crystal, case, theory, remark, molecular adsorption energy (negative if bound) [eV]
"SiOCH model surface of methylated a-SiO2 (2.8 Si-CH3/nm², 1.4 OH/nm²)", "bis(ethylcyclopentadienyl)ruthenium adsorbed on a full inhibitor layer of (tert-butyl)(dimethylamino)dimethylsilane (bound by SiMe2(tBu)(NMe2) + H* → SiC6H15* + C2H7N; 0.7 per nm²), cell footprint 1.45 nm²", rev-vdW-DF2//r2SCAN+rVV10, not checked against measurements; one patch of a glass that a learned potential made; the slab may have a lower form, -0.75